DFT results

crystal; symmetry; functional; remark; result
Ti₂Au₂AlTl; P4̄m2; GGA-PBEsol; -; lowest optical phonon frequency at Γ (imaginary shown as negative) 77.42 cm⁻¹
TaPd₇; Fm3̄m; OFR2; -; formation energy from the elements -0.3 eV atom⁻¹
Cd2Zn3SSe4; R3m; HSE; -; atomic volume 25 Å^3/atom
MnGe2SeTe2; I4/mmm; HSE; not the ground state; magnetic moment 0.8 Bohr magnetons per atom